{"formula": "stannite copper zinc tin selenide", "xc": "DFT-r2SCAN", "number of electrons in occupied 3d states per Cu atom": 9.8, "band center ε_3d − E_F of occupied Cu states [eV]": -1.97, "number of electrons in occupied 3d states per Zn atom": 10, "band center ε_3d − E_F of occupied Zn states [eV]": -7.46, "number of electrons in occupied 5s states per Sn atom": 1.3, "band center ε_5s − E_F of occupied Sn states [eV]": -8.63}
{"formula": "RbGeH", "sg": "P21/m", "xc": "r2SCAN+rVV10", "number of electrons in occupied 1s states per H atom": 1.1, "occupied H 1s band center relative to the valence band maximum [eV]": -4.98}
{"formula": "PdSiS", "sg": "Pca21", "xc": "DFT-r2SCAN", "number of electrons in occupied 4d states per Pd atom": 9.0, "occupied Pd 4d band center relative to the valence band maximum [eV]": -3.73, "number of electrons in occupied 3p states per Si atom": 2.4, "occupied Si 3p band center relative to the valence band maximum [eV]": -3.68, "number of electrons in occupied 3p states per S atom": 4.6, "occupied S 3p band center relative to the valence band maximum [eV]": -3.58}
{"formula": "RbK2Hg2Br7", "sg": "I4/mmm", "xc": "r2SCAN+rVV10", "number of electrons in occupied 4p states per Br atom": 5.6, "occupied Br 4p band center relative to the valence band maximum [eV]": -1.67}